Within PBE+D3(BJ), Bi5SbTe9 in Cm is found to have a volume per atom of 33.3 Å³ per atom.